DFT results

Compound	Symmetry	System	Functional	Remark	Surface energy [J/m²]
(11$\bar{2}$0) CsSnSb surface	P6$_3$mc	6.7 Å film	DFT-HSE06	-	0.22
(100) Ca$_2$Bi$_3$ surface	C2/m	12.0 Å film	DFT-HSE06	doubtful: it includes the strain energy of another functional's geometry	0.48